Computed values

H3PO4-promoted Si–N hydrolysis of the silicon nitride model cluster Si(NH2)2(OH)-NHSiH3 in water (3 further explicit waters, etchant at 1 mol/L, associative path) was studied in PBE0-D3(BJ)/SMD//B3LYP-D4 (remark: this method missed its lab check; in ωB97M-V/SMD it lies below a neighboring minimum, so is no barrier from that side), where its Gibbs energy of the sixth transition state relative to the separated reactants (H transfer, 25 °C) equals -29.8 kJ/mol and its Gibbs energy of the seventh transition state relative to the separated reactants (H transfer, 25 °C) equals -29.7 kJ/mol.

the Si–N scission reaction between F⁻ and a water-solvated silicon nitride cluster (Si(NH2)2F-NHSiH3) (6 further explicit waters, etchant at 1 mol/L, associative path) was studied in PBE0-D3(BJ)/SMD//B3LYP-D4 (remark: this method missed its lab check; in ωB97M-V/SMD it lies below a neighboring minimum, so is no barrier from that side), where its Gibbs energy of the sixth transition state relative to the separated reactants (H transfer, 25 °C) equals -0.5 kJ/mol, its Gibbs energy of the seventh transition state relative to the separated reactants (H transfer, 25 °C) equals 23.3 kJ/mol and its Gibbs energy of the ninth transition state relative to the separated reactants (Si-N breaks, 25 °C) equals 36.8 kJ/mol.

Within LC-ωPBE-D3(BJ)/SMD//B3LYP-D4, H2SO4-promoted Si–N hydrolysis of the silicon nitride model cluster Si(NHSiH3)2F-NHSiH3 in water (3 further explicit waters, etchant at 1 mol/L, its parts already together, associative path) (remark: this method missed its lab check) is found to have a relative free energy of TS6 (Si-N scission, 25 °C, isolated reactants = 0) of 18.9 kJ/mol and a ΔG_PC relative to isolated reactants (T = 25 °C) of -41.3 kJ/mol.

acidic Si–N hydrolysis (cluster: Si(NH2)3-NHSi(CH3)3, model for: SiCN, etchant: aq. H3O⁺) (3 further explicit waters, etchant at 1 mol/L, associative path) was studied in PBE0-D3(BJ)/SMD//B3LYP-D4 (remark: this method missed its lab check; the vibrations don't confirm a saddle), where its relative free energy of TS6 (Si-N scission, 25 °C, isolated reactants = 0) equals -41.2 kJ/mol.

H2SO4-promoted Si–N hydrolysis of the silicon nitride model cluster Si(NH2)3-NHSiH3 in water (3 further explicit waters, etchant at 1 mol/L, its parts already together, associative path) was studied in r2SCAN-D4/SMD//B3LYP-D4 (remark: this method missed its lab check; the vibrations don't confirm a saddle), where its Gibbs energy of the sixth transition state relative to the separated reactants (H transfer, 25 °C) equals -84.2 kJ/mol.